According to rev-vdW-DF2//r²SCAN+rVV10, the removal of one surface atom as InCl3(g) on hydroxylated cubic bixbyite In<sub>2</sub>O<sub>3</sub>(111) (initial bridging OH density 3.4 nm⁻²) at an adsorbed HCl coverage of 4.5 nm⁻² (A = 1.78 nm² per surface cell) (remark: not checked against measurements; a rebuilt layer, which a real surface needn't reach; an upper bound) has a ΔE<sub>removal</sub> at the most favorable site found, with any ligands drawn from the surface of 3.08 eV.

At the DFT (PBEsol) level, oxygen vacancy in TiN(001)/a-SiO<sub>2</sub>/TiN(001) stack with oxygen content raised by 1.7 atoms per nm² (interface 2, 1.9 Å from the electrode's outermost plane, site bonded to 1 Si and 1 Ti, 8.6×10¹³ /cm²) (remark: one site in one model) shows a number of electrons donated to the metal gate by the defect, Bader partitioning of 0.17.

According to r²SCAN molecular dynamics, one impact of a neutral 5 eV Cl atom on 1L-MoS<sub>2</sub> (target at 0 K, bombarded at normal incidence, line of incidence 1.44 and 1.89 Å from two S atoms in the top surface plane, depth zero at the highest host atom, negative on the vacuum side) (remark: one trajectory, not a mean) has a ΔE<sub>pot</sub>(t = 1.3 fs) of -0.27 eV, a ΔE<sub>pot</sub>(t = 13 fs) of -0.43 eV, a ΔE<sub>pot</sub>(t = 24.5 fs) of -0.41 eV, a ΔE<sub>pot</sub>(t = 36.6 fs) of 0.79 eV, a ΔE<sub>pot</sub>(t = 51 fs) of 3.71 eV and a ΔE<sub>pot</sub>(t = 65.5 fs) of 3.36 eV.

According to r²SCAN molecular dynamics, one impact of a neutral 25 eV Ar atom on bare p(2×2)-reconstructed Si<sub>0.5</sub>Ge<sub>0.5</sub>(100) surface with buckled dimers (incident along the normal, aimed at a point 0.1 Å from the middle of the widest gap between the top atoms, on a line that passes 0.51 Å from Ge 2.9 Å below the top and 1.52 Å from Ge 4.3 Å below the top, slab at 0 K, depths below the host's highest atom, negative above it) (remark: one trajectory, not a mean) has a ΔE<sub>pot</sub>(t = 39.6 fs) of 15.57 eV, a ΔE<sub>pot</sub>(t = 43.7 fs) of 12.54 eV, a ΔE<sub>pot</sub>(t = 66.9 fs) of 8.82 eV, a ΔE<sub>pot</sub>(t = 107.3 fs) of 11.49 eV, a ΔE<sub>pot</sub>(t = 142.5 fs) of 14.02 eV and a ΔE<sub>pot</sub>(t = 165.4 fs) of 13.30 eV.

At the r²SCAN+rVV10 level, the reaction Hf* + 4 F* + 3 Al(CH3)3(g) → Hf vacancy + HfF(CH3)3(g) + 3 AlF(CH3)2(g) at a top Hf atom (originally bonded to 6 F) on amorphous form of HfOF<sub>2</sub> (A = 1.39 nm² per surface cell) (remark: this method missed its lab check on which materials etch; one site of one small amorphous model) shows an overall reaction energy per atom removed of 3.68 eV.

According to DFT (PBEsol), the band of the antisymmetric C-H stretch of CH3 bonded to Si (11 modes per cell) on amorphous SiO2 with 4.1 Si-CH3 per nm² (A<sub>cell</sub> = 1.5 nm²) (remark: such values missed their lab check in r2SCAN+rVV10; one small patch, and a learned potential made the glass) has an ω<sub>harm</sub> (intensity-weighted mean) of 3066 cm⁻¹.

At the DFT (r2SCAN) level, substitutional platinum on an titanium site in a-TiN (averaged over sites) (remark: not checked against measurements; a learned potential made the glass; some hops differ from the host atom's; sites were chosen for an easy hop of the host's atom) shows a binding energy to a neighboring Ti vacancy (positive = attractive) of -0.28 eV and an activation energy offset from titanium self-diffusion by vacancy hopping (migration energy difference minus vacancy binding energy) of -0.50 eV.

According to r²SCAN+rVV10, the hydroxylated (0001) face of hexagonal-phase La<sub>2</sub>O<sub>3</sub> in a rearranged configuration with OH, after adsorbing 3.3 molecules of HCl per square nanometer (A = 1.20 nm² per surface cell) (remark: a rebuilt layer, which a real surface needn't reach) has a vacuum-level shift ΔE<sub>vac</sub> from the unmodified surface, with the slab-interior potential as reference of 2.24 eV.

At the DFT (r2SCAN) level, Si substituting for Cu at the coincidence interface of Al-terminated θ-CuAl2(001) with O-terminated α-quartz SiO2(0001) (solute on an Cu site, 2.2 Å from the interface, 1.08 nm²/solute, 3:5 matched surface cells, rotated 15°, SiO<sub>2</sub> strained by 3.5%/-0.4%) (remark: not checked against measurements; an idealized interface, with no sites tried inside the SiO2; the partner has distorted) shows a solute binding energy relative to a substitutional site in bulk CuAl<sub>2</sub>, negative if bound of 0.21 eV.

According to DFT (LDA), wurtzite AlN with In on 33.3% of the cation sites ((0001) film at +2% biaxial strain, one quasi-random Al32In16N48 cell, lowest unconstrained path found for polarization reversal in 48 formula units) (remark: not checked against measurements) has a polarisation switching barrier of 87.9 meV per formula unit.

At the PBE0-D3(BJ)/SMD//B3LYP-D4 level, HBr-induced splitting of GeH<sub>2</sub>(OH)-SGeH<sub>3</sub> (GeS<sub>2</sub> model cluster) at its Ge–S bond under aqueous conditions (adduct-free direct pathway, 1 M etchant as a preformed complex, 3 added explicit waters) (remark: this method missed its lab check) shows a Gibbs energy change ΔG for forming the prereaction complex from the separated reactants at 25 °C of 6.9 kJ/mol, a G(TS) − G(separated reactants) at 25 °C for forming Ge-Br, breaking Ge-S and transferring H of 66.6 kJ/mol and a Gibbs free energy change from the separated reactants to the product complex at 25 °C of 39.3 kJ/mol.

At the r²SCAN on HSE06 geometries level, a H interstitial paired with O on the N site in disilicon dinitride oxide (Cmc2<sub>1</sub>, No. 36) (charge +1, spin 1/2, about C1 symmetry, nucleus: N with 3 Si at 1.69 to 1.75 Å, 2.53 Å from the atom with the most spin) (remark: this charge is never the stable one) shows an e²Qq/h (¹⁴N) of -2.20 MHz and a net unpaired spin inside the atomic Voronoi polyhedron of 0.037 electrons.

According to DFT (r2SCAN), an In atom (bonded to 6 O; 3.84 Å from the defect) at an O vacancy holding one H (charge -1; as H on metal; the missing O was bonded to 3 In and 1 Zn; nearest metals Zn at 1.6 Å, In at 2.1 Å, In at 2.2 Å, In at 3.6 Å and In at 3.7 Å) in amorphous oxide with a metal composition of In:Ga:Zn = 4:1:1 (remark: such values missed their lab check, which had only other elements; a learned potential made the glass; it may ionize in a larger cell; metals trap two of the electrons, and in HSE06 such forms are almost never as stable as charge +1; includes a lasting rearrangement of the glass) has a ¹¹⁵In NQCC (C_Q) of 135 MHz and an asymmetry η<sub>Q</sub> of the quadrupole coupling tensor of 0.85.

According to ωB97X-D3(BJ), gaseous VO(OMe)2⁺ (singlet, cation of: dimethoxooxovanadium) has a Hirshfeld atomic charge of V of 0.98 e, a Hirshfeld charge on the terminal O atom bonded to the central V of -0.19 e and a Hirshfeld q(OMe) per ligand of 0.10 e.

At the r²SCAN+rVV10 level, the reaction Si-H + NH3 → Si-NH2 + H2 of one molecule with one Si-H bond in amorphous Si<sub>44</sub>N<sub>62</sub>H<sub>26</sub> (a model of SiN:H at 20 at.% H concentration) (at one bond of length 1.48 Å chosen for a low saddle-point energy, nearest-neighbour distances of the attacked Si 1.48 Å (H) and 1.78, 1.81, 1.82 Å (N), leaving H coordinated to 1 Si) (remark: not checked against measurements; the glass is a bond-switching model) shows a pre-reactive complex energy relative to the separated reactants (free molecule and empty glass) of -0.66 eV.

At the DFT (PBEsol) level, randomly located carbon interstitial defects (C_i) in copper dialuminide (I4/mcm, No. 140) (6.2 for every 100 atomic sites of the perfect crystal) shows a ρ<sub>calc</sub> of 4.46 g/cm3 and a volume change relative to the perfect crystal with the same number of lattice sites (uncertainty at least 0.5 percentage points) of 2.7 %.

According to DFT (r2SCAN), Hf-site Li in monoclinic hafnium dioxide (P2<sub>1</sub>/c, No. 14) (net magnetization 1 μB (q = 0), 0 μB (q = -1)) (remark: the host also self-traps holes; from an extrapolated curve; such barriers missed their lab check, and real ones can be far lower) has a classical hole capture barrier at charge -1 from the configuration coordinate diagram of 0.03 eV and a Marcus-theory energy barrier to hole capture, initial charge -1 of 0.05 eV.

At the PW6B95-D3(BJ)//ωB97X-D3(BJ) level, the gas-phase oxidative addition W(CO)5 + HCl → WHCl(CO)5 (remark: the same calculation in ωB97M-V missed its lab check on transition metals' reaction enthalpies) shows a ΔH<sub>rxn</sub> at 298 K of -94.5 kJ/mol.

According to RPBE on rescaled r²SCAN geometries, vacancy-trapped helium in copper (Fm-3m, No. 225) (remark: not checked against measurements) has a log₁₀ c<sub>v</sub> for 50% He trapping at 100 °C (c<sub>v</sub> in vacancies per host atom) of -32.8, a log₁₀ c<sub>v</sub> for 50% He trapping at 400 °C (c<sub>v</sub> in vacancies per host atom) of -18.1 and a log₁₀ c<sub>v</sub> for 50% He trapping at 800 °C (c<sub>v</sub> in vacancies per host atom) of -11.2.

According to DFT (r2SCAN), an O atom (bonded to 2 In and 2 Ga; 2.64 Å from the defect) at an O vacancy (charge 0; the missing O was bonded to 2 In and 1 Ga; nearest metals In at 1.7 Å, In at 2.1 Å, Ga at 2.4 Å, Ga at 3.1 Å and Ga at 3.4 Å) in amorphous InGaZnO<sub>4</sub> cooled from the melt at 270 K/ps (remark: not checked against measurements; a learned potential made the glass; the structure isn't a minimum in HSE06; with the core hole its sign may differ) has an O 1s binding energy shift without final-state effects, relative to the O average in the defect-free film of 0.73 eV and an initial-state O 1s core-level binding energy shift relative to the same atom in the defect-free structure of 0.44 eV.

At the ωB97M-V//ωB97X-D3(BJ) level, the splitting of IrO(OH)<sub>2</sub>⁺ in vacuum into neutral IrO(OH) and the OH cation (remark: not checked against measurements) shows a fragmentation energy at 0 K of 6.59 eV.

At the DFT (PBEsol) level, polar orthorhombic (Pca21) HfO<sub>2</sub> with Sc on 6.25% of the cation sites and F on 3.12% of the anion sites (fully relaxed, one Hf<sub>30</sub>Sc<sub>2</sub>O<sub>62</sub>F<sub>2</sub> SQS, lowest unconstrained polarization switching pathway found for 32 f.u.) (remark: not checked against measurements) shows a polarisation switching barrier of 50.7 meV per formula unit.

According to RPBE on rescaled rev-vdW-DF2 geometries, B_Si in NbSi<sub>2</sub>(10-12) (Si termination, depth 4.1 Å) (remark: the same calculation in rev-vdW-DF2 missed its lab check on pure metals) has a formation energy of substitutional B at the Si site relative to BH<sub>3</sub>(g) − 3/2 H<sub>2</sub>(g) and Si(s) of 0.85 eV.

At the r²SCAN + T-matrix and Boltzmann transport level, N-site As in wurtzite aluminum nitride (with 1 × 10²⁰ cm⁻³ of charge-neutral defects) (remark: this method missed its lab check) shows a mean phonon-defect scattering rate τ⁻¹ at 2 THz from the mass perturbation V<sub>M</sub> alone of 0.69 ns⁻¹, a mean phonon-defect scattering rate τ⁻¹ at 3 THz from the mass perturbation V<sub>M</sub> alone of 4.6 ns⁻¹, a mean phonon-defect scattering rate τ⁻¹ at 4 THz from the mass perturbation V<sub>M</sub> alone of 24 ns⁻¹, a mean phonon-defect scattering rate τ⁻¹ at 6 THz from the mass perturbation V<sub>M</sub> alone of 190 ns⁻¹, a mean phonon-defect scattering rate τ⁻¹ at 8 THz from the mass perturbation V<sub>M</sub> alone of 60 ns⁻¹ and a mean phonon-defect scattering rate τ⁻¹ at 12 THz from the mass perturbation V<sub>M</sub> alone of 84 ns⁻¹.